First-principles data

vanadium monoboride in Pnma, no. 62 | DFT-HSE06 | computed band gap 0.0 eV [experiment: VB (Cmcm): band gap 0 eV (metallic, no gap)]
Ti4MoWC4 in Pm, -1.5% biaxial strain in the (001) plane | DFT-HSE06 | average volume per atom 11 Å3/atom
SnSi$_{5}$C$_{6}$ in Pmm2, no. 25 | GLLB-SC | harmonic mean of the directional hole effective masses 0.681 mₑ
AlGa$_{2}$Ti in I4/mmm, no. 139 | DFT-PBEsol (remark: without LO-TO splitting) | maximum zone-center phonon frequency (no LO-TO splitting) 357 cm⁻¹
Nb$_{3}$Ge$_{5}$As in C2, no. 5 | DFT-r2SCAN | average nearest-neighbor distance at the 10-coordinate Nb site 2.803 Å
GaInAu$_{2}$Te$_{4}$ in I$\bar{4}$2m, no. 121 | DFT-PBEsol | lowest Γ-point phonon frequency excluding acoustic modes (imaginary reported as negative) 19.10 cm⁻¹
TlHSe in P$\bar{1}$, no. 2 | rev-vdW-DF2 | computed smallest direct gap 0.477 eV
Mg2PtAg in P4/mmm | r2SCAN-L | enthalpy of formation -0.5 eV/atom
Ni$_{2}$Co in I4/mmm, no. 139, +0.5% (001) biaxial strain | DFT (LDA) | near-Fermi-level density of states (DOS, window half-width ≈ 0.2 eV) 1.034 states/eV per atom | average Fermi velocity 3.293 10⁵ m/s | spin polarization P close to the Fermi level -69.61 % | largest atomic spin magnetic moment 1.776 μB
SnGe$_{3}$C$_{8}$ in P3m1, no. 156 | PET-MAD-S 1.6 (machine-learned potential) | bulk modulus 194 GPa
w-aluminum nitride | DFT-r2SCAN | orientation-averaged phonon thermal conductivity at 300 K 332.9 W/(m·K) | lattice thermal conductivity κ$_{⊥}$ (normal to c) at 300 K 344.9 W/(m·K) | lattice contribution to the c-axis thermal conductivity at 300 K 309.0 W/(m·K) | orientation-averaged phonon thermal conductivity at 300 K for isotopically pure material 333.3 W/(m·K) [experiment: thermal conductivity 285 W/(m K) (300 K), thermal conductivity 2.85 W/(cm K), or 285 W/(m K) (wurtzite, 300 K, highest measured value)]
AlGaB$_{2}$AsP$_{3}$ in Pm, no. 6 | DFT-r2SCAN | harmonic mean of the directional hole effective masses 0.264 mₑ | highest zone-center phonon frequency of the computed cell 713.9 cm⁻¹ | excess enthalpy over a mechanical mixture of Pm GaAlB$_{2}$P$_{4}$ and Pm GaAlB$_{2}$As$_{4}$ -31.75 meV per atom
RbTlCuAuI4 in C2, -0.5% uniaxial strain along [100] | rev-vdW-DF2 | average volume per atom 39 Å3/atom
TaNbC in P2$_{1}$/m, no. 11 | r2SCAN+SOC | near-Fermi-level density of states (DOS, window half-width ≈ 0.2 eV) 0.243 states/eV per atom
PdTeSe in P2$_{1}$/c, no. 14, +0.8% uniaxial deformation along [010] | r2SCAN+rVV10 | length of lattice vector a 6.719 Å | lattice parameter b 6.308 Å | cell parameter along the c axis 6.410 Å | mass density 7.655 g/cm3 | mean nearest-neighbour (NN) spacing 2.556 Å | shortest Se–neighbor distance in the first coordination shell 2.390 Å
Au$_{3}$Cr in Pm$\bar{3}$m, no. 221, using the CrIr$_{3}$ cell parameters | DFT-r2SCAN | mean nearest-neighbour (NN) spacing 2.691 Å | average nearest-neighbor distance at the 12-coordinate Au site 2.691 Å